According to DFT-r2SCAN, Nb at the Sn position (NbSn) in LN-type zinc metastannate (dopant: Nb, 25%) (remark: doubtful: the moment doesn't fit the electron count, so bands are partly filled on this k-mesh) has a net spin magnetisation per cell of 0.875 μ_B and a maximum site-projected spin moment of 0.431 μ_B. At the DFT (LDA) level, P substituting for O (site 1 of 3) in SnGe3O8 (Cmmm) (1 in 16) (remark: doubtful: the moment doesn't fit the electron count, so bands are partly filled on this k-mesh) shows a net spin magnetisation per cell of 0.565 μ_B and a maximum site-projected spin moment of 0.106 μ_B. At the DFT-r2SCAN level, a neutral As vacancy defect (VAs) (site 2 of 3) in trigonal Ga5AlP3As3 (P3m1, #156) (36 atoms/cell) (remark: doubtful) shows a net spin magnetisation per cell of 1 μ_B and a maximum site-projected spin moment of 0.119 μ_B. According to rSCAN, Co at the Cu position (CoCu) in tetragonal AgCu2PSe4 (I-42m, #121) (1 of 8 replaced) has a net spin magnetisation per cell of 2.074 μ_B and a maximum site-projected spin moment of 2.019 μ_B. According to DFT-PBEsol, a neutral Br vacancy defect (VBr) (site 6 of 6) in triclinic CsLi2YBr6 (P1, #1) (30 atoms/cell) has a net spin magnetisation per cell of 1 μ_B and a maximum site-projected spin moment of 0.145 μ_B. At the r²SCAN+rVV10 level, Pb at the Al position (PbAl) (site 3 of 3) in tetragonal ZnAl6SnN8 (P-42m, #111) (1 of 12 replaced) (remark: doubtful: the moment doesn't fit the electron count, so bands are partly filled on this k-mesh) shows a net spin magnetisation per cell of 0.778 μ_B and a maximum site-projected spin moment of 0.130 μ_B. According to DD-r²SCANH, Hg at the Ga position (HgGa) (site 1 of 3) in monoclinic gallium telluride (C2/m, #12) (dopant: Hg, 5.56%) has a net spin magnetisation per cell of 1 μ_B and a maximum site-projected spin moment of 0.128 μ_B. At the DFT-r2SCAN level, vanadium at the Cr position in monoclinic silver dichromate (Ag2Cr2O7) (C2/m, #12) (1 of 6 replaced) (remark: doubtful) shows a net spin magnetisation per cell of 0.994 μ_B.